CuCm2(SO4)2(TeO3)2 [No. 2] was studied in r2SCAN meta-GGA, where its minimum sulfur–oxygen bond distance d_min equals 1.46 angstrom, its minimum tellurium–oxygen bond distance d_min equals 1.89 angstrom, its minimum copper–oxygen bond distance d_min equals 1.94 angstrom and its minimum Cm–O interatomic distance equals 2.36 angstrom.

Al9Cu2Sr [No. 141] was studied in r2SCAN meta-GGA, where its principal EFG component Vzz at the Sr site equals -0.43 ×10²¹ V/m², its electric field gradient asymmetry η at the strontium nucleus equals 0.00, its modulus of the strontium nuclear quadrupole coupling e²Qq/h equals 3.16 MHz, its highest ν_NQR(Sr) equals 0.527 MHz, its principal EFG component Vzz at the Cu site equals -0.39 ×10²¹ V/m² and its electric field gradient asymmetry η at the copper nucleus equals 0.67.

Within r2SCAN meta-GGA, FrClF4 [No. 15] is found to have a splitting of the top two valence bands of 0.00 eV.

Within r2SCAN meta-GGA, Fe2VTa [No. 123] is found to have a density of states at the Fermi level with spin-orbit coupling of 0.82 per eV per atom and an E_coh (SOC) of 5.37 eV per atom.